Simulation summary

Q: What does r²SCAN+rVV10 give for LiTmZrSe$_4$ (P4$_1$22, no. 91) (elements: metals)?
A: The ΔE for the lowest-energy site swap of two unlike atoms is 0.13 eV.

Q: What does r²SCAN+rVV10 give for CsBiTe$_2$ (P-3m1, no. 164) (elements: metals)?
A: The ΔE for the lowest-energy site swap of two unlike atoms is 1.80 eV.